Calculated properties

We ran DFT-r2SCAN on orthorhombic Pca2₁ Hf₀.₅Zr₀.₅O₂ ((101) film, -2% biaxial strain, Hf₁₆Zr₁₆O₆₄ SQS cell, homogeneous polarization switching via the tetragonal phase) (remark: not checked against measurements) and found that its spontaneous polarization (half the charge switched along c) is 56.2 μC/cm².